{"formula": "LaLiPCl", "sg": "R3m", "xc": "PBE+D3(BJ)", "density [g/cm³]": 3.700, "mean NN distance [angstrom]": 2.764, "lattice parameter a [angstrom]": 4.173, "c-axis length [angstrom]": 18.95, "avg. NN distance at the La site (6 neighbors) [angstrom]": 2.913}
{"formula": "Sc2Sb2SeTe5", "sg": "Cm", "xc": "PBE+D3(BJ)", "density [g/cm³]": 5.892, "mean NN distance [angstrom]": 2.853, "lattice parameter a [angstrom]": 20.15, "b [angstrom]": 4.112, "c-axis length [angstrom]": 7.194, "∠(a, c) of the conventional cell [deg]": 96.46}
{"formula": "SnPbSrBaO₆", "sg": "P3m1", "xc": "GGA-PBE", "density [g/cm³]": 5.585, "mean NN distance [angstrom]": 2.213, "lattice parameter a [angstrom]": 6.209, "c-axis length [angstrom]": 5.760, "avg. NN distance at the Pb site (6 neighbors) [angstrom]": 2.217}
{"formula": "Al₅Li₃", "sg": "P2/m", "xc": "r²SCAN", "density [g/cm³]": 2.020, "mean NN distance [angstrom]": 2.772, "lattice parameter a [angstrom]": 4.987, "b [angstrom]": 2.793, "c-axis length [angstrom]": 9.192, "∠(a, c) of the conventional cell [deg]": 91.03}